Within HSE06, Y4Al2O [I4/mmm] (remark: doubtful: the average over energy may be far from the value at the Fermi level itself, and can even change the other way) is found to have a density of states within about 0.2 eV of the Fermi level of 0.260 states/eV per atom.

CoFeSiTa [F-43m, No. 216] was studied in PBEsol+SOC, where its density of states within about 0.2 eV of the Fermi level equals 0.278 states/eV per atom, its largest spin moment on one atom equals 1.062 μB and its largest orbital moment on one atom, in size equals 0.062 μB.

Within HISS, CGa2Mn2Y [P4/mmm, No. 123] is found to have a density of states within about 0.2 eV of the Fermi level of 0.299 states/eV per atom, a spin polarisation near the Fermi level of -10.92 % and a largest spin moment on one atom of 3.510 μB.

AgAuMg2 [Fm-3m, No. 225] (starting from the Fm-3m structure) was studied in LAK, where its density of states within about 0.2 eV of the Fermi level equals 0.262 states/eV per atom and its mean Fermi velocity equals 13.24 10⁵ m/s.

NbTiZn2 [P4/mmm, No. 123] (ε = +2% along [100], all other strain components zero) was studied in SCAN, where its density of states within about 0.2 eV of the Fermi level equals 0.615 states/eV per atom and its mean Fermi velocity equals 4.211 10⁵ m/s.

CrNi [P4/mmm] was studied in LDA, where its density of states within about 0.2 eV of the Fermi level equals 1.252 states/eV per atom and its mean Fermi velocity equals 2.732 10⁵ m/s.

ZnCo3Ge2 [P6/mmm] was studied in HSE03, where its density of states within about 0.2 eV of the Fermi level equals 0.220 states/eV per atom, its spin polarisation near the Fermi level equals -22.00 % and its largest spin moment on one atom equals 1.476 μB.

In [Cmcm, No. 63] was studied in PBEsol, where its density of states within about 0.2 eV of the Fermi level equals 0.467 states/eV per atom.